Simulation summary

FeMnNi3 (Imm2)
functional: GGA-PBEsol
lattice constant a: 2.493 Å
unit-cell parameter b: 3.448 Å
unit-cell edge length c: 12.59 Å
density: 8.803 g/cm3
nearest-neighbor distance averaged over all atoms: 2.456 Å
average distance from Fe to its 12 nearest neighbors: 2.481 Å

lanthanum copper oxide La4CuO7 (C2/m, monoclinic)
functional: r²SCAN
lattice constant a: 13.36 Å
unit-cell parameter b: 4.052 Å
unit-cell edge length c: 9.205 Å
interaxial angle β in the conventional cell: 133.0 °

monoclinic MgWO4, indium atom occupying a tungsten lattice site (InW), 1-in-4 replacement
functional: r²SCAN
lattice constant a: 4.660 Å
unit-cell parameter b: 5.767 Å
unit-cell edge length c: 5.064 Å
average distance from the dopant site to its 6 nearest neighbors: 2.142 Å
ΔV/V (per-atom volumes): 3.755 %

Rb2MgCl2I2 (I4/mmm), Br substituting for I, 1 in 10
functional: r²SCAN
lattice constant a: 5.125 Å
unit-cell edge length c: 18.05 Å
mean distance between the dopant and the closest atom: 2.639 Å
ΔV/V (per-atom volumes): -0.781 %

nickel silicide NiSi2 (Fm-3m, cubic), iridium atom occupying a silicon lattice site (IrSi), 1-in-16 replacement
functional: r²SCAN
lattice constant a: 5.392 Å
average distance from the dopant site to its 4 nearest neighbors: 2.489 Å
ΔV/V (per-atom volumes): 0.167 %

palladium nickel phosphide PdNiP, slab cut parallel to the (100) plane, thickness ≈ 14 Å, indices referred to the ordered cell
functional: GGA-PBEsol
lattice constant a: 3.574 Å
unit-cell parameter b: 5.878 Å
nearest-neighbor distance averaged over all atoms: 2.250 Å
thickness excluding van der Waals radii: 12.84 Å

W2MoN3 (P-6m2)
functional: GGA-PBEsol
lattice constant a: 2.849 Å
unit-cell edge length c: 8.591 Å

Ta6C3N (R3, rhombohedral), germanium atom occupying a carbon lattice site (GeC) (site 3 of 3), 1-in-12 replacement
functional: r²SCAN
lattice constant a: 5.464 Å
unit-cell edge length c: 15.12 Å
average distance from the dopant site to its 6 nearest neighbors: 2.432 Å
ΔV/V (per-atom volumes): 2.985 %